{"formula": "Hf4CoNi", "sg": "I422, #97", "case": "no spin", "xc": "r2SCAN", "density [g/cm³]": 12.96, "cohesive energy [eV/atom]": 6.05, "states at Fermi level [per eV per atom]": 1.37}
{"formula": "SiPN3", "sg": "Cc", "xc": "r2SCAN+rVV10", "density [g/cm³]": 3.02, "energy above competing phases [meV/atom]": 6, "cohesive energy [eV/atom]": 5.42}
{"formula": "Rb2PtCl5", "sg": "P4/mmm", "xc": "HSEsol", "density [g/cm³]": 3.76, "energy above competing phases [meV/atom]": 38}
{"formula": "Sc3HgN", "sg": "Pm-3m, #221", "xc": "PBE", "density [g/cm³]": 6.61, "energy above competing phases [meV/atom]": -144, "cohesive energy [eV/atom]": 4.65, "states at Fermi level [per eV per atom]": 0.24}
{"formula": "brownmillerite Sr2FeScO5", "xc": "r2SCAN+U", "density [g/cm³]": 4.58, "energy above competing phases [meV/atom]": -1}
{"formula": "Cs2PbHgF6", "sg": "Fm-3m", "xc": "r2SCAN", "density [g/cm³]": 5.56, "energy above competing phases [meV/atom]": 159, "cohesive energy [eV/atom]": 3.29}
{"formula": "NiVCl6", "sg": "R-3", "xc": "r2SCAN+U", "density [g/cm³]": 3.21, "energy above competing phases [meV/atom]": 105}
{"formula": "VO(OH)", "sg": "Pnma, #62", "experiment": "density 4 g/cm³ (montroseite)", "xc": "r2SCAN+rVV10", "density [g/cm³]": 4.05, "energy above competing phases [meV/atom]": 8, "cohesive energy [eV/atom]": 5.35, "states at Fermi level [per eV per atom]": 0.09}